formula & symmetry & functional & calculated electronic band gap [eV] & experiment \\
\hline
orthorhombic NaBaH3 (sodium barium hydride) & No. 62 & hybrid DFT (HSE06) & 3.55 & - \\
rhombohedral Mg2InTaO6 (magnesium indium tantalum oxide) & No. 146 & hybrid DFT (HSE06) & 5.52 & - \\
BiSbO2S & P21/m & G0W0 with spin-orbit coupling & 2.19 & - \\
monoclinic Ba2AgBr3 (barium silver bromide) & No. 11 & r2SCAN+rVV10 & 1.15 & - \\
orthorhombic Cs2LiAlAs2 (cesium lithium aluminum arsenide) & No. 64 & hybrid DFT (HSE06) & 1.92 & - \\
tetragonal Li2Cd13Sn2Te16 (lithium cadmium tin telluride) & No. 111 & hybrid DFT (HSE06) & 0.78 & - \\
tetragonal Li4RbAsI2 & No. 123 & evGW0 & 3.45 & - \\
BiIn3Te4 & I4/mmm & r2SCAN+rVV10 & 0.00 & - \\
CdBeO2 & I-42d & hybrid DFT (HSE06) & 2.91 & - \\
tetragonal Pd8AsS & No. 81 & hybrid DFT (HSE06) & 0.00 & - \\
bixbyite indium sesquioxide & - & hybrid DFT (HSE06) & 2.60 & band gap = 2.9 eV (cubic bixbyite, indirect) \\
GeSi7 & R-3m & hybrid DFT (HSE06) & 1.08 & - \\